First-principles data

Q: What does r2SCAN give for GaPt2LaSi (P4/nmm, tetragonal)?
A: The spectral width of the hyperbolic regime is 0.00 eV and the mean imaginary dielectric constant ε₂ due to interband transitions at wavelengths of 800 to 2500 nm is 37.

Task: estimate the r2SCAN result for Ni5SrP2 (Immm, orthorhombic).
Answer: spectral width of the hyperbolic regime 0.00 eV and mean imaginary dielectric constant ε₂ due to interband transitions at wavelengths of 800 to 2500 nm 33

Task: estimate the r2SCAN result for Au2RhLa3 (C2/m, monoclinic).
Answer: spectral width of the hyperbolic regime 0.00 eV and mean imaginary dielectric constant ε₂ due to interband transitions at wavelengths of 800 to 2500 nm 36

Task: estimate the r2SCAN result for GaZnPt (P4/nmm, tetragonal).
Answer: spectral width of the hyperbolic regime 0.00 eV and mean imaginary dielectric constant ε₂ due to interband transitions at wavelengths of 800 to 2500 nm 32

Task: estimate the r2SCAN result for Y2Pd2Ge (C2/c).
Answer: spectral width of the hyperbolic regime 0.00 eV and mean imaginary dielectric constant ε₂ due to interband transitions at wavelengths of 800 to 2500 nm 36

Task: estimate the r2SCAN result for Mo3WTa2 (Cmmm, orthorhombic).
Answer: spectral width of the hyperbolic regime 0.00 eV and mean imaginary dielectric constant ε₂ due to interband transitions at wavelengths of 800 to 2500 nm 30

Task: estimate the r2SCAN result for Ca2Cu5Zn4 (Fmmm).
Answer: spectral width of the hyperbolic regime 0.00 eV and mean imaginary dielectric constant ε₂ due to interband transitions at wavelengths of 800 to 2500 nm 44

Q: What does r2SCAN give for AgPt2Sc2 (P4/mbm, tetragonal)?
A: The spectral width of the hyperbolic regime is 0.00 eV and the mean imaginary dielectric constant ε₂ due to interband transitions at wavelengths of 800 to 2500 nm is 39.

Task: estimate the r2SCAN result for InAg2RhSc4 (R-3m, rhombohedral).
Answer: spectral width of the hyperbolic regime 0.00 eV and mean imaginary dielectric constant ε₂ due to interband transitions at wavelengths of 800 to 2500 nm 30

Task: estimate the r2SCAN result for Nb2NiIr (P4/mmm).
Answer: spectral width of the hyperbolic regime 0.00 eV and mean imaginary dielectric constant ε₂ due to interband transitions at wavelengths of 800 to 2500 nm 38

Task: estimate the r2SCAN result for AlNi3Y2 (P63/mmc, hexagonal).
Answer: spectral width of the hyperbolic regime 0.00 eV and mean imaginary dielectric constant ε₂ due to interband transitions at wavelengths of 800 to 2500 nm 36

Task: estimate the r2SCAN result for Ag2AuSn (I-4m2).
Answer: spectral width of the hyperbolic regime 0.00 eV and mean imaginary dielectric constant ε₂ due to interband transitions at wavelengths of 800 to 2500 nm 52

Task: estimate the r2SCAN result for Ni6ZnP (R-3m).
Answer: spectral width of the hyperbolic regime 0.00 eV and mean imaginary dielectric constant ε₂ due to interband transitions at wavelengths of 800 to 2500 nm 42

Task: estimate the r2SCAN result for AlZnIrLa (R3m, rhombohedral).
Answer: spectral width of the hyperbolic regime 0.00 eV and mean imaginary dielectric constant ε₂ due to interband transitions at wavelengths of 800 to 2500 nm 39

Q: What does r2SCAN give for ZrHfCSb (P-6m2, hexagonal)?
A: The spectral width of the hyperbolic regime is 0.00 eV and the mean imaginary dielectric constant ε₂ due to interband transitions at wavelengths of 800 to 2500 nm is 28.

Task: estimate the r2SCAN result for Zn2Rh3Ca (P6/mmm, hexagonal).
Answer: spectral width of the hyperbolic regime 0.00 eV and mean imaginary dielectric constant ε₂ due to interband transitions at wavelengths of 800 to 2500 nm 61